DFT results

electron-attachment-induced fragmentation of vapor-phase AlOBr into AlBr⁻ and neutral O; ωB97M-V//ωB97X-D3(BJ) (remark: not checked against measurements); minimum energy thermochemically required for the reaction at 0 K 4.06 eV